First-principles data

When a Ga atom (bonded to 4 O; 3.98 Å from the defect) at an O vacancy holding one H (charge -1; as H on metal; the missing O was bonded to 1 In and 2 Ga; nearest metals Ga at 1.6 Å, In at 1.7 Å, Ga at 2.2 Å, Ga at 3.3 Å and In at 3.4 Å) in amorphous In-Ga oxide (In:Ga = 1:5) is calculated with LAK on r²SCAN geometries (remark: such values missed their lab check; a learned potential made the glass; metals trap two of the electrons, and in HSE06 such forms are almost never as stable as charge +1; includes a lasting rearrangement of the glass), the ⁷¹Ga QCC (C_Q) is -16.3 MHz.
When a Ga atom (bonded to 4 O; 3.08 Å from the defect) at interstitial H (charge -1; as H on metal; nearest metals Ga at 1.5 Å, Ga at 2.6 Å, Ga at 2.8 Å, Ga at 3.1 Å and Zn at 3.1 Å) in a-Ga-Zn-O (cation ratio Ga:Zn = 2:1) is calculated with LAK on r²SCAN geometries (remark: such values missed their lab check; a learned potential made the glass; usually not the lowest form at this charge; includes a lasting rearrangement of the glass), the ⁷¹Ga QCC (C_Q) is -12.3 MHz.
When a Ga atom (bonded to 4 O; 3.28 Å from the defect) at an O vacancy holding one H (charge -1; as H on metal; the missing O was bonded to 3 Ga; nearest metals Ga at 1.5 Å, Ga at 1.8 Å, Ga at 2.2 Å, Ga at 3.3 Å and Ga at 3.4 Å) in a-Ga₂O₃ is calculated with LAK on r²SCAN geometries (remark: such values missed their lab check; a learned potential made the glass; metals trap two of the electrons), the ⁷¹Ga QCC (C_Q) is -25.1 MHz.
When a Ga atom (bonded to 4 O; 3.97 Å from the defect) (the lower in coupling of 2 such) at an O vacancy (charge 0; the missing O was bonded to 3 Ga and 1 Zn; nearest metals Ga at 1.6 Å, Ga at 1.8 Å, Ga at 2.1 Å, Zn at 2.7 Å and Ga at 3.5 Å) in amorphous Ga-Zn oxide (Ga:Zn = 5:1) is calculated with LAK on r²SCAN geometries (remark: such values missed their lab check; a learned potential made the glass), the ⁷¹Ga QCC (C_Q) is 21.3 MHz.
We ran LAK on r²SCAN geometries on a Ga atom (neighbours O at 1.86, 1.89, 2.01 and 2.17 Å; H at 1.62 Å; nearest metal In at 3.28 Å; 1.62 Å from the defect) at an O vacancy holding one H (charge -1; as H on metal; the missing O was bonded to 2 In and 2 Ga; nearest metals Ga at 1.8 Å, In at 2.4 Å, Ga at 2.5 Å, In at 3.1 Å and In at 3.3 Å) in non-crystalline In–Ga–Zn oxide with [In]:[Ga]:[Zn] = 2:3:1 (remark: such values missed their lab check; a learned potential made the glass; it may ionize in a larger cell; metals trap two of the electrons, and in HSE06 such forms are almost never as stable as charge +1) and found that its ⁷¹Ga QCC (C_Q) is -22.6 MHz and its η (EFG) is 0.55.